Task: estimate the harmonic transition-state theory on rev-vdW-DF2 result for the reaction AlH(hfac)* → Al(hfac)* + H* on Rh(111) (hfac: hexafluoroacetylacetonate) (remark: this method missed its lab check on barriers).
Answer: log10 k_fwd (s⁻¹) at 200 °C 12.7, log10 k_fwd (s⁻¹) at 300 °C 12.8, log10 k_fwd (s⁻¹) at 400 °C 13.0 and log10 of the reverse reaction rate per site in s⁻¹ at unit coverages and 300 °C 12.6

Q: What does rev-vdW-DF2 give for Ru(PhEt)(chd) adsorbed on Ru(0001) precovered with 7.5 O per nm² (1.59 nm² cell, PhEt: ethylbenzene, chd: 1,3-cyclohexadiene) (remark: this method missed its lab check on clean surfaces)?
A: The adsorption energy, with more negative values meaning stronger binding is -1.52 eV and the shift in adsorption energy vs. the clean surface (positive if weaker) is 0.42 eV.

Task: estimate the binary-encounter-Bethe (BEB) theory on Hartree-Fock orbitals with an ωB97M-V threshold result for gaseous HfI(NMe2)2 (name: bis(dimethylamido)iodohafnium) (remark: not checked against measurements; Hartree-Fock's electronic state may differ from DFT's).
Answer: Maxwellian electron-impact ionization rate coefficient at T_e = 2 eV 1.8e-15 m³/s, Maxwellian electron-impact ionization rate coefficient at T_e = 3 eV 9.5e-15 m³/s, Maxwellian electron-impact ionization rate coefficient at T_e = 5 eV 4.6e-14 m³/s and Maxwellian electron-impact ionization rate coefficient at T_e = 10 eV 2e-13 m³/s

Task: estimate the PBE0-D3(BJ)//ωB97X-D3(BJ) result for the gas-phase dissociation SiMe3(O2CH) → SiMe2(O2CH) + CH3 (remark: not checked against measurements).
Answer: bond strength (BDE, 0 K) 3.82 eV

Q: What does r2SCAN (VASP) give for Os on Al's site at the coherent twin boundary on (111) in Al (Fm-3m) (relative to its site in the bulk) (remark: not checked against measurements; the reference site may not be converged)?
A: The segregation energy in a hexagonally stacked layer 0.0 Å from the fault centre is -0.004 eV, the relative energy of the site with local cubic stacking at a distance of 2.3 Å from the middle of the fault is 0.227 eV, the relative energy of the site with local cubic stacking at a distance of 4.6 Å from the middle of the fault is -0.016 eV and the relative energy of the site with local cubic stacking at a distance of 6.9 Å from the middle of the fault is 0.031 eV.

Q: What does r2SCAN+rVV10 give for antipolar orthorhombic Pbca ZrO2 with 4.69% uncompensated O vacancies on the O sites (no external stress, supercell composition Zr32O61)?
A: The unit-cell volume per cation site is 33.46 Å³.

Q: What does CCSD(T)//ωB97X-D3(BJ) give for the addition MoO2I2(g) + H2(g) → Mo(OH)2I2(g) (remark: not checked against measurements)?
A: The 298 K reaction enthalpy is 38.8 kJ/mol.

Q: What does HSE06 ΔSCF give for the mean line of the regular O atoms inside the amorphous SiO2 in a stack of amorphous SiO2 capped with amorphous La2O3 (remark: one small model of the interface; includes this model's interface dipole)?
A: The ΔE_B(O 1s) referenced to the average line position inside the a-La2O3 layer is 4.14 eV.

Q: What does PBE0-D3(BJ)//ωB97X-D3(BJ) give for the product complex of the gas-phase reaction Si(CH3)3(N(CH3)2) + Si(OH)3(Si(OH)3) → Si(CH3)3(Si(OH)3) + Si(OH)3(N(CH3)2) (singlet; second reactant: a molecular model of an oxygen vacancy, which is an Si-Si bond; surface modeled: silica) (remark: not checked against measurements)?
A: The ΔH(298 K) relative to separated reactants is -77.3 kJ/mol.

Q: What does r2SCAN give for an O atom (bonded to 2 In, 1 Ga and 1 Zn; 3.27 Å from the defect) at interstitial H (charge +1; as a hydroxyl; nearest metals Zn at 2.3 Å, Zn at 2.6 Å, Zn at 2.7 Å, In at 2.8 Å and In at 2.8 Å) in amorphous In-Ga-Zn oxide (In:Ga:Zn = 4:2:3) (remark: such values missed their lab check; a learned potential made the glass)?
A: The ¹⁷O C_Q is 2.71 MHz and the EFG asymmetry parameter η is 0.80.

Q: What does HSE06 give for spinel copper cobalt sulfide (r2SCAN-relaxed structure)?
A: The ⟨v_F⟩ is 4.64 ×10⁵ m/s.

Q: What does r2SCAN+rVV10 give for Mg:Hf0.5Zr0.5O2 in the antipolar Pbca phase, 3.12 cation% Mg, with compensating V_O on 1.56% of O sites (epitaxially strained to the (001) plane of the polar phase at 0% biaxial strain, in its own lowest-energy orientation, single Zr16Hf15MgO63 SQS) (remark: not checked against measurements)?
A: The minimum pseudocubic lattice parameter is 5.038 Å, the intermediate axis length of the pseudocubic unit cell is 5.066 Å and the largest of the three pseudocubic cell lengths is 5.241 Å.

Task: estimate the ωB97M-V//ωB97X-D3(BJ) result for gaseous cod (name: 1,5-cyclooctadiene).
Answer: ΔE_relax (cation, neutral geometry → cation geometry) -0.34 eV

Q: What does r2SCAN give for the O-site Cl dopant in a-InGaZnO4 (270 K/ps quench) (O site, d(O–Zn) = 1.87, 1.98 Å and d(O–In) = 2.08, 2.22 Å in the defect-free cell, E_F = E_CBM, chemical potentials from ½Cl2 and ½O2) (remark: a learned potential made the glass; not checked against measurements; one site in one model; includes a lasting rearrangement of the glass)?
A: The E_f (q = +1) is 1.38 eV and the E_f (q = -1) is 2.25 eV.

Task: estimate the HSE06 result for interstitial C near the interface of SiO2 on the polar faces of 4H-SiC (0.5 Å into the 4H-SiC from interface 1, the Si face, (0001), of 4H-SiC against SiO2, bonded to 2 C + 1 Si at charge +2, bonded to 1 C + 3 Si at charge -2) (remark: one site in one model; this method missed its lab check).
Answer: Franck–Condon level for +2 → +1 above the valence band top of 4H-SiC 1.41 eV, structural relaxation energy after vertical charging, q = +2 to q = +1 0.60 eV, Franck–Condon level for +1 → +2 above the valence band top of 4H-SiC 0.17 eV, structural relaxation energy after vertical charging, q = +1 to q = +2 0.64 eV and mass-weighted displacement ΔQ between charge states +2 and +1 1.6 amu^½ Å

Task: estimate the r2SCAN on r2SCAN+rVV10 geometries result for a C atom (bonded to 3 H and N; one of 8 alike) of intact adsorbed Hf(NMe2)4 on bare MgO (100) substrate (surface coverage 0.71 nm⁻²).
Answer: ground-state q_Bader(C) 0.35 e, final-state partial charge on C from Bader analysis, including the charge of the core hole -0.78 e, Bader electrons gained by the adsorbate upon core-hole creation (overestimates the charge transfer) 0.11 and CLS_max − CLS_min for C 1s over like atoms (initial state) 0.52 eV

Task: estimate the ωB97M-V/SMD//B3LYP-D4 with 12 explicit outer waters result for the displacement of 2 H2O from [Ni(H2O)6]²⁺(aq) by C2H8N2(aq) to form [Ni(C2H8N2)(H2O)4]²⁺(aq) (ligand, in any protonation state: ethylenediamine) (remark: this method missed its lab check; the method's mean absolute error on like measurements is 1.8 log units; a structure keeps a stray imaginary mode).
Answer: log10 of the complex formation constant at 25 °C 12.0 and standard Gibbs free energy of reaction at 25 °C -68.7 kJ/mol

Task: estimate the B2GP-PLYP-D3(BJ)//ωB97X-D3(BJ) result for the gas-phase dissociative ionization e⁻ + SbH2 → SbH⁺ + H + 2 e⁻ (remark: not checked against measurements).
Answer: thermochemical threshold E_th(0 K) 11.12 eV

Q: What does rev-vdW-DF2//r2SCAN+rVV10 give for initially bare Cu(110), after adsorbing 2.8 O per nm² (0.72 nm² cell) (remark: a rebuilt layer, which a real surface needn't reach; r2SCAN+rVV10 missed its lab check on level shifts)?
A: The work function is 4.75 eV and the work function change relative to the unmodified surface is 0.02 eV.

Task: estimate the r2SCAN+rVV10 result for an unsupported (011) nanosheet comprising 8 cationic layers of m-ZrO2 (P21/c) (surface loading of 1 NH3 for every 38 Å² of each face) (remark: not checked against measurements; sensitive to the arrangement of H).
Answer: absolute vacuum-level difference between the two surfaces 0.01 eV and shift in bulk-based ionization potential from the bare-slab value (averaged over both surfaces) -0.18 eV

Q: What does r2SCAN+rVV10 give for a shorted capacitor of wurtzite AlN (0001) between Rh(110) electrodes (8 cation planes thick, fcc Rh strained to fit the film, abrupt single-domain model) (remark: not checked against measurements)?
A: The algebraically smaller principal strain of the electrode made commensurate with the film (compression negative) is 0.1 % and the major principal strain imposed on the electrode to fit the film (positive in tension) is 2.1 %.

Task: estimate the ωB97M-V/SMD//B3LYP-D4 with 12 explicit outer waters plus a DLPNO-CCSD(T) correction found without them result for the ionization equilibrium CH2N4 ⇌ H⁺ + CHN4⁻ (aqueous) (ligand, in any protonation state: tetrazolate) (remark: the method's mean absolute error on like measurements is 1.0 log units).
Answer: acid dissociation constant (pKa) at 25 °C 4.1

Q: What does LAK on r2SCAN geometries give for a Zn atom (bonded to 5 O at 1.94 to 2.35 Å) in amorphous mixed oxide of indium, gallium and zinc in the atomic proportions 5:1:6 (defect-free quenched configuration #1) (remark: such values missed their lab check; a learned potential made the glass)?
A: The QCC C_Q for Zn-67 is -25.6 MHz.

Q: What does r2SCAN give for monolayer SnSe in the SnS structure (at -1% biaxial strain, in a form with the cell's two metals shifted opposite ways, on the polar form's lattice) (remark: not checked against measurements)?
A: The total energy with respect to the polar structure is 79.10 meV per 4-atom cell.

Task: estimate the r2SCAN-D4/SMD//B3LYP-D4 result for the aqueous-phase reaction between SiF3(OSiH3) and H2O forming SiH3(OH) and SiF3(OH) (1 molar in pure water, molecules treated as undissociated, explicit solvent omitted) (remark: checked against only a few measurements).
Answer: reaction Gibbs energy Δ_rG at 25 °C 0.1 kJ/mol

Task: estimate the RPBE ΔSCF on r2SCAN+rVV10 geometries result for a C atom (bonded to H and 2 C; the 2nd highest in binding energy of 3 such) of gaseous ethylbenzene (PhEt) (isolated-molecule calculation).
Answer: C 1s BE (vs. E_vac, one-point calibration to experiment) 289.93 eV and XPS chemical shift of C 1s vs. C bonded to 4 H in CH4(g) -0.91 eV

Q: What does optB88-vdW//r2SCAN+rVV10 give for the reaction TiCl4 → TiCl3* + Cl* (with one of the surface's OH pulled off it and onto the Ti, so that the unit has no bond to the surface) on Cu native-oxide surrogate, Cu2O(100) with 5.6 bridging OH per square nanometer (simulation cell cross-section 1.43 nm²) (remark: r2SCAN+rVV10 missed its lab check on barriers; includes a rearrangement of the surface)?
A: The E_a from the adsorbed state is 0.03 eV.

Q: What does r2SCAN-D4//PBE0-D3(BJ) give for the gas-phase reaction SnH3(OEt) → SnH4 + MeCHO (remark: not checked against measurements)?
A: The ΔH‡ (298 K), one step is 197.1 kJ/mol.

Q: What does optB88-vdW//r2SCAN+rVV10 give for isopropoxodimethylaluminium adsorbed on a full inhibitor layer of acetic acid (bound by AcOH → C2H3O2* + ½ H2; 7.4 per nm²) on bare W(110) (1.48 nm² cell) (remark: not checked against measurements)?
A: The molecular ΔE_ads (negative for binding) is -1.50 eV.

Q: What does ωB97M-V//ωB97X-D3(BJ) give for the electron-induced dipolar dissociation of gaseous Si(SiCl3)Cl2 into Cl⁻ and Si(SiCl3)Cl⁺ (remark: not checked against measurements)?
A: The thermochemical threshold E_th(0 K) is 8.24 eV.

Task: estimate the ωB97M-V//ωB97X-D3(BJ) result for gaseous GaH2(OH2)⁻ (in loosely held pieces, anion of: aquadihydridogallium).
Answer: multiplicity of the electronic ground state 1

Q: What does HSE06 on r2SCAN geometries give for an O atom (bonded to 3 Ga; 3.15 Å from the defect) at an O vacancy (charge 0; the missing O was bonded to 3 Ga; nearest metals Ga at 1.4 Å, Ga at 1.5 Å, Ga at 2.1 Å, Ga at 3.2 Å and Ga at 3.3 Å) in a-GaZnO (Ga:Zn = 5:1) (remark: such values missed their lab check; a learned potential made the glass)?
A: The ¹⁷O C_Q is 4.83 MHz.